r²SCAN predicts that CaCuGe (space group P-6m2) has a crystallographic density Dx of 4.90 g/cm3, an E_hull (compound itself excluded from the hull) of 21 meV per atom, a cohesive energy of 3.78 eV/atom and a density of states at the Fermi level of 0.36 per eV per atom.
r²SCAN predicts that HfN (space group #194) (non-spin-polarized) has an E_f of -1.77 eV/atom. As measured, HfN (Fm-3m) has a formation enthalpy of -373.6 kJ/mol (298.15 K).
r²SCAN predicts that Ca₂BiMnO₆ (space group #36) has a crystallographic density Dx of 5.04 g/cm3, an E_hull (compound itself excluded from the hull) of -2 meV per atom and a cohesive energy of 5.00 eV/atom.
r²SCAN predicts that a (110)-oriented surface of Ho₂InSe (space group #129) has a specific surface energy of 0.65 J/m2.
r²SCAN+U gives KGe2V3O9 (space group P63/mmc) a shear modulus G of 51 GPa and a Young's modulus of 132 GPa.
r²SCAN gives Ho₃GaO₆ (space group #36) (remark: 4f moments left out) a total magnetic moment per atom of 0.00 μ_B/atom.
r²SCAN gives Hf3CN2 (space group Immm) a crystallographic density Dx of 13.38 g/cm3, an E_hull (compound itself excluded from the hull) of 2 meV per atom, a cohesive energy of 7.73 eV/atom and a density of states at the Fermi level of 0.25 per eV per atom.
r²SCAN+rVV10 gives Lu₄SiS₃ (space group #139) a crystallographic density Dx of 8.51 g/cm3, an E_hull (compound itself excluded from the hull) of -14 meV per atom, a cohesive energy of 5.94 eV/atom and a density of states at the Fermi level of 0.28 per eV per atom.
the study of doping limits (r²SCAN+rVV10, against HSE06's band edges) predicts that ordered ZnSn₀.₅Ge₀.₅N₂ (space group #31) has an n-type pinning energy below the CBM of -0.32 eV and a p-type doping limit above the VBM of 0.76 eV.
r²SCAN gives SmNbO₄ (space group #15) a crystallographic density Dx of 6.57 g/cm3 and an E_hull (compound itself excluded from the hull) of -125 meV per atom.
r²SCAN gives a (10-11)-oriented surface of Sm₂FeIr₃ (space group #166) a specific surface energy of 1.86 J/m2.
r²SCAN gives MoNiP8 (space group P-31c) an E_f of -0.31 eV/atom.
HSE06+D3 predicts that Sn₅S₆ (space group #12) has a computed VBM–CBM gap of 0.00 eV.
r²SCAN+rVV10 gives ZnBeTe₂ (space group #115) a computed lowest direct bandgap of 2.39 eV.
r²SCAN predicts that Sr₃Ga₂P₄ (space group #15) has a crystallographic density Dx of 3.89 g/cm3, an E_hull (compound itself excluded from the hull) of -13 meV per atom and a cohesive energy of 3.79 eV/atom. In experiments on it, the density is 3.931 g/cm³ (monoclinic, single crystal, 200 K, X-ray density).
r²SCAN predicts that KTc3As2 (space group C2/m) has a total magnetic moment per atom of 0.00 μ_B/atom.
r²SCAN+rVV10 predicts that Cu2HgSnTe2Se2 (space group Fmm2) has a total magnetic moment per atom of 0.00 μ_B/atom.
RPBE predicts that a (101)-oriented surface of Zr₃Al₂ (space group #136) (slab: large) has a RPBE-calculated adsorption energy E_ads for OH of -2.159 eV.
r²SCAN+rVV10 predicts that the (10-11) surface of Sc2GeN (space group P63/mmc) has a specific surface energy of 1.71 J/m2.
r²SCAN+rVV10 gives a (001)-oriented surface of TlScO₂ (space group #59) a χ (semilocal DFT) of 3.83 eV and an ionization energy (IE) calculated with a semilocal XC functional of 4.63 eV.
r²SCAN gives a (001)-oriented surface of Pr₅Eu (space group #65) a specific surface energy of 0.78 J/m2.
HSE06 gives Cd₂ZnTe₂Se (space group #44) a cell volume per atom of 30.9 Å3/atom.
r²SCAN predicts that LaCu2Ga3 (space group P6/mmm) has a bulk elastic modulus of 97 GPa.
the study of a defect (r²SCAN, against HSE06's band edges) gives Cr on In's site in ZnIn2GeN4 (space group I-42m) an E_f(defect) at EF = (EV + EC)/2 for the most favorable chemical potentials of 0.02 eV.